DFT results

Crystal & Case & Method & Remark & mh* (harmonic average over directions) [m0] \\
\hline
double perovskite O6Sr2TaY & under an applied pressure of 8 GPa & DFT-PBEsol & doubtful & 3.550 \\